DFT results

[PET-MAD-S 1.6 (machine-learned potential)] tetragonal Zr2Ge2PCl (P4mm), neutral chlorine antisite on the phosphorus site (Cl_P), 24-atom cell, from the pure elements: formation energy = -0.85 eV
[DFT-PBEsol] Mo3SSe3Te2, neutral molybdenum vacancy (V_Mo) (next to 2 S, 2 Se and 2 Te) in a sheet, 27-atom cell, from the pure elements: formation energy = 5.02 eV
[r²SCAN+rVV10] cubic Ta3Nb (Fm-3m), neutral tantalum vacancy (V_Ta) (next to 4 Nb and 4 Ta), 32-atom cell, Ta-rich: formation energy = 2.85 eV
[SevenNet-0+D3(BJ) (machine-learned potential)] tetragonal ZrHfO4 (P-4m2), neutral hafnium vacancy (V_Hf), 24-atom cell, from the pure elements: formation energy = 16.32 eV
[DFT-PBE] rhombohedral Cs2Tl2Cl3F3 (R3m), neutral cesium vacancy (V_Cs) (12-fold site), 30-atom cell, from the pure elements: formation energy = 4.96 eV
[LAK] rhombohedral Sn3Si2 (R-3m), neutral tin vacancy (V_Sn) (site 3 of 3), 30-atom cell, Sn-rich (remark: doubtful: it includes the strain energy of another functional's geometry): formation energy = 0.81 eV
[DFT (r2SCAN)] Hf2InC MAX phase (P63/mmc), neutral Hf-on-In antisite, 32-atom cell, from the pure elements: formation energy = 1.66 eV
[DFT-PBE] silicon-I, neutral oxygen in an interstitial position (O_i), 32-atom cell, from the pure elements (remark: doubtful: it includes the strain energy of another functional's geometry): formation energy = -2.11 eV